When ruthenium monosilicide (RuSi) (Pm3̄m) ([210] tensile deformation with full transverse and shear relaxation) is calculated with DFT-r2SCAN (remark: not checked against measurements; approximate; only a few wavevectors were tested), the true stress at the first instability (by a soft phonon) is 18.5 GPa and the engineering tensile strain at the first instability is 6.8 %.